At the ωB97M-V//r2SCAN+rVV10 with a CCSD(T) cluster correction level, the reaction BH3(g) + H* → BH2* + H2(g) (exchange with a surface group; the two bonds swap partners) at a surface Si atom on hydrogen-covered silicon (001)-2×1 surface with its in-plane lattice parameter changed by +3.0% (slab model with a 2.51 nm² lateral cell) (remark: not checked against measurements; a higher saddle may lie on the way; the saddle covers only a later part of the step) shows an activation barrier relative to the adsorbed state of 0.64 eV, a transition-state energy relative to the separated reactants of 0.02 eV, an energy barrier of the reverse surface reaction, from adsorbed products of 0.02 eV and an overall energy barrier including desorption (largest rise from any state to a later one) of 0.68 eV.
At the HSE06-D3(BJ)//r2SCAN+rVV10 level, the reaction SiH3Cl → SiH3* + Cl* on adsorbate-free Ge(100) with p(2×2) dimer buckling (1.28 nm² of surface per supercell) (remark: r2SCAN+rVV10 missed its lab check on barriers; a lower path may exist) shows an activation energy from the adsorbed state of 0.26 eV and a transition-state energy relative to the separated reactants of -0.32 eV.
At the HSE06-D3(BJ)//r2SCAN+rVV10 level, the reaction BuCCH → C6H10* (in which the surface's Si-N bond parts; BuCCH = 1-hexyne) on amorphous Si<sub>3</sub>N<sub>4</sub>, surface groups: 4.3 NH<sub>2</sub>/nm² + 4.3 NH/nm² (1.16 nm² of surface per supercell) (remark: r2SCAN+rVV10 missed its lab check on barriers; its edge-sharing tetrahedra may be unusually reactive; one patch of a glass that a learned potential made; the slab has a lower form) shows an activation energy from the adsorbed state of 2.21 eV and a transition-state energy relative to the separated reactants of 1.34 eV.
According to rev-vdW-DF2//r2SCAN+rVV10, the reaction SiMe3Cl → C3H8ClSi* + H* (by C-H scission; SiMe3Cl = chlorotrimethylsilane) on clean Cu(111) (0.88 nm² of surface per supercell) (remark: r2SCAN+rVV10 missed its lab check on barriers) has an activation energy from the adsorbed state of 1.46 eV and a transition-state energy relative to the separated reactants of 1.04 eV.
According to RPBE//r2SCAN+rVV10, the reaction H* + H* → H2(g) (recombinative desorption) at neighbouring atoms of two dimers in one row (Si-H and Ge-H) on otherwise clean Si0.5Ge0.5(001)-2×1, strained to the lattice of Si (−2.0%) (2.36 nm² cell) (remark: r2SCAN+rVV10 missed its lab check on barriers; a higher saddle may lie on the way; one random arrangement of the alloy) has a forward reaction barrier, E<sub>a</sub>,fwd of 1.78 eV and an energy barrier of the reverse surface reaction, from adsorbed products of 0.63 eV.
At the r2SCAN+rVV10 level, the etch step HBr(g) → Br (on 1 Al) + H (on 1 O) (HBr splitting its H-Br bond, starting over Al and O) on amorphous-phase Al<sub>2</sub>O<sub>3</sub> with a clean, unfunctionalized surface (simulation box with 1.11 nm² in-plane area) (remark: not checked against measurements; no saddle was found; one patch of a glass that a learned potential made; the barrier from the intact adsorbed state is unknown) shows an E<sub>act</sub> (measured from the beginning of the reaction pathway) of 0.00 eV.
At the RPBE//r2SCAN+rVV10 level, the etch step CF3I(g) → CF3 (on 1 O) + I (on 2 Hf) (CF3I breaking its C-I bond) on bare m-HfO<sub>2</sub>(001) surface (periodic surface cell, 1.06 nm² in area) (remark: not checked against measurements; the surface is metastable, as it has a lower form) shows an activation barrier relative to the adsorbed state of 1.90 eV, a transition-state energy relative to the separated reactants of 2.08 eV, an E<sub>b</sub>,rev of 3.51 eV and a largest cumulative energy rise between any state and a later one on the reaction pathway of 2.08 eV.
At the r2SCAN+rVV10 level, the ligand transfer F* + AlCl(CH3)2 → CH3* + AlFCl(CH3), which hands CH3 to a top In atom (originally bonded to 3 O and 3 F) on bixbyite-structure In<sub>2</sub>O<sub>3</sub>(111) fluorinated to 3.4 F per nm² (periodic surface cell, 1.78 nm² in area) (remark: this method missed its lab check on barriers; a higher saddle may lie on the way; the barrier may be largely the molecule's release from another site) shows an activation barrier relative to the adsorbed state of 1.75 eV, a transition-state energy relative to the separated reactants of -0.60 eV, a transition-state energy relative to the adsorbed products of 2.39 eV and an overall barrier including desorption (largest rise from any state to a later one) of 3.07 eV.
At the r2SCAN+rVV10 level, the reaction O-Mo(NtBu)2(NMe2)* + H → O-Mo(NtBu)2* + HNMe2 (ligand's removal by a hydrogen atom; following O-H* + Mo(NtBu)2(NMe2)2 → O-Mo(NtBu)2(NMe2)* + HNMe2; the grafted Mo is bonded to one O of the surface) on α-cristobalite SiO2(101) with 4.9 single silanols per nm² (1.63 nm² cell) (remark: not checked against measurements; the surface has already gained unpaired spins) shows an activation barrier relative to the adsorbed state of 0.32 eV.
At the r2SCAN+rVV10 level, the reaction H* + H* → H2(g) (recombinative desorption) at neighbouring atoms of two dimers in one row (Si-H and Si-H) on H-covered Si(001)-2×1, with one C atom as the first atom's partner in its dimer (2.36 nm² cell) (remark: this method missed its lab check on barriers) shows a forward reaction barrier, E<sub>a</sub>,fwd of 2.40 eV, an energy barrier of the reverse surface reaction, from adsorbed products of 0.05 eV and an overall energy barrier including desorption (largest rise from any state to a later one) of 2.40 eV.
At the optB88-vdW//r2SCAN+rVV10 level, the reaction Hf(NEtMe)4 → C12H31HfN4* + H* (by C-H scission; Hf(NEtMe)4 = tetrakis(ethylmethylamido)hafnium) at a full inhibitor layer of (dimethylamino)trimethylsilane (bound by SiMe3(NMe2) → SiC5H14N* + ½ H2; 2.0 per nm²) on clean W(110) (1.48 nm² of surface per supercell) (remark: not checked against measurements; its electronic state is in doubt; the inhibitors move aside, over an unknown barrier) shows an activation energy from the adsorbed state of 1.43 eV.
At the RPBE//r2SCAN+rVV10 level, the reaction O-H* + BCl3 → O-BCl2* + HCl (first ligand exchange) on hydroxylated m-ZrO<sub>2</sub>(-111) with 4.5 bridging OH groups per nm² (slab model with a 1.33 nm² lateral cell) (remark: r2SCAN+rVV10 missed its lab check on barriers) shows an activation barrier relative to the adsorbed state of 1.26 eV, a transition-state energy relative to the separated reactants of 0.19 eV and a reverse reaction barrier measured from an intermediate of 1.69 eV.
At the RPBE//r2SCAN+rVV10 level, the reaction C6H17N2Si* + H2 → SiMe2(NMe2)2 + H* at a full inhibitor layer of bis(dimethylamino)dimethylsilane (bound by SiMe2(NMe2)2 → SiC6H17N2* + ½ H2; 1.9 per nm²) on clean Ru(0001) (1.57 nm² of surface per supercell) (remark: r2SCAN+rVV10 missed its lab check on layers' densities and losses; the reference surface relaxed to a lower form) shows an activation energy from the adsorbed state of 0.44 eV, a transition-state energy relative to the separated reactants of 0.56 eV, a largest E<sub>a</sub> from a path minimum of 0.72 eV, an E(adsorbed products) − E(separated reactants) of -0.46 eV, a reaction energy from the separated reactants to the separated products of -2.47 eV and a by-product desorption energy of -2.01 eV.
According to r2SCAN+rVV10, the reaction Si-CH3 + H2S → Si-SH + CH4 of one molecule with one Si-CH3 bond in amorphous hydrogenated silicon carbonitride (a-SiCN:H) containing 39 at.% hydrogen (Si<sub>36</sub>N<sub>22</sub>C<sub>28</sub>H<sub>54</sub> model) (at the bond with the most stable TS found) (remark: barely checked against measurements; the glass is a bond-switching model; probably about 0.2 eV too low, to judge by coupled cluster on molecules; a higher saddle may lie on the way) has an E<sub>act</sub> with respect to the molecule's most favorable state next to the bond of 1.60 eV.
At the rev-vdW-DF2//r2SCAN+rVV10 level, the ligand transfer F* + BCl3 → Cl* + BFCl2, which hands Cl to a top Ca atom (originally bonded to 7 F) on (111) facet of CaF<sub>2</sub> (periodic surface cell, 1.52 nm² in area) (remark: r2SCAN+rVV10 missed its lab check on barriers; a lower path may exist; the saddle may be that of another motion) shows an activation barrier relative to the adsorbed state of 0.30 eV, a transition-state energy relative to the separated reactants of -0.76 eV, a transition-state energy relative to the adsorbed products of 0.14 eV and an overall barrier including desorption (largest rise from any state to a later one) of 0.40 eV.
At the HSE06-D3(BJ)//r2SCAN+rVV10 level, the reaction Hf(OtBu)4 → Hf(OtBu)3* + OtBu* (Hf(OtBu)4 = tetrakis(tert-butoxo)hafnium) on amorphous TiO2 with 4.1 OH per nm² (1.46 nm² cell) (remark: r2SCAN+rVV10 missed its lab check on barriers; crowded by its periodic images; one patch of a glass that a learned potential made) shows an activation energy from the adsorbed state of 0.37 eV and a transition-state energy relative to the separated reactants of -2.30 eV.